LDA predicts that WB2 in R-3m has a density of states within about 0.2 eV of the Fermi energy of 0.294 states/eV per atom.
r2SCAN gives Y2NiPdGa in Imm2 (on the lattice of Y2NiPdSi) (remark: doubtful: the average over energy may be far from the value at the Fermi level itself, and can even change the other way) a density of states within about 0.2 eV of the Fermi energy of 0.676 states/eV per atom.
AM05 predicts that Mn3FeV2Al2 in Fmmm (remark: doubtful) has a density of states within about 0.2 eV of the Fermi energy of 0.745 states/eV per atom, a degree of spin polarisation around E_F of -78.45 % and a maximum local spin moment of 1.269 μ_B.
r2SCAN+D4 predicts that Ga1 S1 Te1 Tl1 in P3m1 ((0001)-plane biaxial strain: +1%) has a density of states within about 0.2 eV of the Fermi energy of 0.076 states/eV per atom.
vdW-DF2 gives Eu3 Sn1 Te5 Zn1 in R3m (P = 2 GPa) a density of states within about 0.2 eV of the Fermi energy of 1.204 states/eV per atom, a degree of spin polarisation around E_F of 88.69 % and a maximum local spin moment of 6.588 μ_B.
r2SCAN predicts that V3Cr5 in P4/mmm (+2% biaxial strain in the (110) plane) has a density of states within about 0.2 eV of the Fermi energy of 0.607 states/eV per atom and an average in-plane stress (tensile positive) of 6.434 GPa.
MS-B86bl gives Ca3 La1 Se4 in Cmmm a density of states within about 0.2 eV of the Fermi energy of 0.279 states/eV per atom.
r2SCAN predicts that Ag6 Ca1 Ge2 in P4/mmm ((001)-plane biaxial strain: -2%) has a density of states within about 0.2 eV of the Fermi energy of 0.297 states/eV per atom and an average in-plane stress (tensile positive) of -1.219 GPa.
WC predicts that Ta1 Ti1 W4 in C2/m has a density of states within about 0.2 eV of the Fermi energy of 0.667 states/eV per atom.
SOGGA gives Ag2 Ca1 Sn2 Y1 in P-3m1 a density of states within about 0.2 eV of the Fermi energy of 0.427 states/eV per atom.
TPSS gives SrMgPd2Si2 in P-3m1 a density of states within about 0.2 eV of the Fermi energy of 0.413 states/eV per atom.
HSEsol+SOC predicts that Au2 Ga2 Sr1 in P4/nmm (P = 2 GPa) has a density of states within about 0.2 eV of the Fermi energy of 0.346 states/eV per atom.
r2SCAN+rVV10 gives LaAuO3 in Pm-3m a density of states within about 0.2 eV of the Fermi energy of 0.146 states/eV per atom.
vdW-DF-C09 predicts that In2CaGe in Fm-3m has a density of states within about 0.2 eV of the Fermi energy of 0.325 states/eV per atom and an average electron speed at the Fermi level of 9.552 10⁵ m/s.
HISS predicts that Mg1 Pt6 Zn1 in Fm-3m ((111)-plane biaxial strain: -0.8%) has a density of states within about 0.2 eV of the Fermi energy of 0.612 states/eV per atom, a total energy per atom referenced to zero strain of 2.582 meV atom⁻¹ and an average in-plane stress (tensile positive) of -3.661 GPa.
LDA (VWN) predicts that CaZr4N5 in I4/m has a density of states within about 0.2 eV of the Fermi energy of 0.263 states/eV per atom.
LDA gives Nb6FeAl2 in P-62m a density of states within about 0.2 eV of the Fermi energy of 0.735 states/eV per atom.
r2SCAN+rVV10 gives Co1 Pt2 W1 in Cmcm (P = 2 GPa) a density of states within about 0.2 eV of the Fermi energy of 0.829 states/eV per atom, a degree of spin polarisation around E_F of -10.31 % and a maximum local spin moment of 1.794 μ_B.
PBEsol predicts that Ag1 Au5 Bi2 Ga2 in P3m1 has a density of states within about 0.2 eV of the Fermi energy of 0.373 states/eV per atom.
r2SCAN gives Ge4 N2 Pb1 Zn1 in P-6m2 a density of states within about 0.2 eV of the Fermi energy of 0.365 states/eV per atom.
r2SCAN predicts that Al1 Co1 Mn1 in I4mm (constrained to the MnCoGa lattice) has a density of states within about 0.2 eV of the Fermi energy of 0.175 states/eV per atom, an average electron speed at the Fermi level of 9.107 10⁵ m/s, a degree of spin polarisation around E_F of 91.46 % and a maximum local spin moment of 3.604 μ_B.
HSE06 predicts that Ni7 W1 in Fm-3m (+2.4% [111] uniaxial strain) has a density of states within about 0.2 eV of the Fermi energy of 0.300 states/eV per atom and a degree of spin polarisation around E_F of -51.24 %.
BEEF-vdW predicts that TaMoN in P4/nmm has a density of states within about 0.2 eV of the Fermi energy of 0.274 states/eV per atom, a Voigt–Reuss–Hill shear modulus of 168.3 GPa, an aggregate Young's modulus Y (VRH) of 424.8 GPa, a stiffness matrix element C11 of 545.3 GPa, a stiffness matrix element C12 of 206.8 GPa and a stiffness matrix element C13 of 172.3 GPa.
PBEsol gives PbSn2ZnTe4 in P4mm (at 4 GPa) a density of states within about 0.2 eV of the Fermi energy of 0.241 states/eV per atom.
vdW-DF-C09 gives Mn1 Rh2 Se6 in C2/m a density of states within about 0.2 eV of the Fermi energy of 0.431 states/eV per atom, a degree of spin polarisation around E_F of -37.77 % and a maximum local spin moment of 1.832 μ_B.
PBEsol predicts that Ag2 Al5 Cu1 in Cmmm has a density of states within about 0.2 eV of the Fermi energy of 0.327 states/eV per atom.
vdW-DF-cx predicts that As1 Ni1 Zr1 in Cmcm has a density of states within about 0.2 eV of the Fermi energy of 0.793 states/eV per atom.
HSE06 gives Cu2 Ni1 Ti1 in P21/m ((001)-plane biaxial strain: +0.5%) a density of states within about 0.2 eV of the Fermi energy of 0.304 states/eV per atom, a total energy per atom referenced to zero strain of 0.457 meV atom⁻¹ and an average in-plane stress (tensile positive) of 1.281 GPa.
PBEsol predicts that Hf3 O1 Pb1 in Cmcm has a density of states within about 0.2 eV of the Fermi energy of 0.569 states/eV per atom.
PBEsol gives Al3 Co2 W1 in P4/mmm a density of states within about 0.2 eV of the Fermi energy of 0.553 states/eV per atom, a Voigt–Reuss–Hill shear modulus of 88.73 GPa, an aggregate Young's modulus Y (VRH) of 231.3 GPa, a stiffness matrix element C11 of 378.6 GPa, a stiffness matrix element C12 of 74.33 GPa and a stiffness matrix element C13 of 168.2 GPa.
PBEsol+SOC predicts that CoF3 (cobalt trifluoride) in Pm-3m has a density of states within about 0.2 eV of the Fermi energy of 1.076 states/eV per atom, a maximum local spin moment of 2.506 μ_B and a magnitude of the largest atomic orbital magnetic moment of 0.164 μ_B. When CoF3 (rhombohedral VF3 type, R-3c) is measured, the ordered moment is 4.4 μB (for Co, neutron diffraction).
LDA (VWN) predicts that Ge1 Pb5 Y4 in C2/m has a density of states within about 0.2 eV of the Fermi energy of 0.525 states/eV per atom.